DFT results

[r²SCAN + T-matrix and Boltzmann transport] alpha-Ga₂O₃ [R3̄c, No. 167], Fe_Ga, RTA at 300 K, q = +2, S = 3/2, n_def = 1×10²⁰ cm⁻³, without phonon–carrier scattering (remark: this method missed its lab check on dopants that give free carriers; the defect's scattering is probably a little low; leaves out scattering by the defect's spin or reorientation): cut-off frequency below which phonon modes account for 50% of the lattice heat conduction = 2.5 THz, phonon mean free path Λ corresponding to a normalized cumulative thermal conductivity of 50% = 67 nm
[HSE06 (partly with r²SCAN force constants) + T-matrix and Boltzmann transport] GaInO₄Zn [R3m, No. 160], Pb_Ga, ordered model, q = +1, n_def = 1×10²⁰ cm⁻³, T = 300 K, BTE-RTA without phonon-carrier scattering (remark: the same calculation in r2SCAN missed its lab check on dopants that give free carriers; the defect's scattering is probably a little low; the real, disordered material conducts heat much less well): cut-off frequency below which phonon modes account for 50% of the lattice heat conduction = 1.4 THz, phonon mean free path Λ corresponding to a normalized cumulative thermal conductivity of 50% = 200 nm
[r²SCAN + T-matrix and Boltzmann transport] AsIn, W_In, RTA at 300 K, q = +1, S = 2/2, n_def = 1×10²⁰ cm⁻³, without phonon–carrier scattering (remark: this method missed its lab check on dopants that give free carriers; the defect's scattering is probably a little low; leaves out scattering by the defect's spin or reorientation; the host's gap nearly or wholly closes in this functional): cut-off frequency below which phonon modes account for 50% of the lattice heat conduction = 0.99 THz, phonon mean free path Λ corresponding to a normalized cumulative thermal conductivity of 50% = 370 nm
[PBEsol (partly with r²SCAN force constants) + T-matrix and Boltzmann transport] cubic In₂O₃, B_In, C2-symmetric In site, charge +3, 1 unpaired electron, B relaxed off the site, no free-carrier scattering, 1e20 defects/cm³, 300 K, relaxation-time approximation (remark: the same calculation in r2SCAN missed its lab check on dopants that give free carriers; the defect's scattering is probably a little low; leaves out scattering by the defect's spin or reorientation; rough, as an atom is too loosely held to be harmonic): cut-off frequency below which phonon modes account for 50% of the lattice heat conduction = 1.1 THz, phonon mean free path Λ corresponding to a normalized cumulative thermal conductivity of 50% = 170 nm